Computed values

1. germanium disulphide (space group P4_2/nmc, No. 137), biaxially strained by -4.5% in the (001) plane, cell otherwise fixed: DFT (LDA) energy difference ΔE with respect to the unstrained lattice 45.25 meV atom⁻¹, half-trace of the in-plane stress tensor (compression negative) -8.534 GPa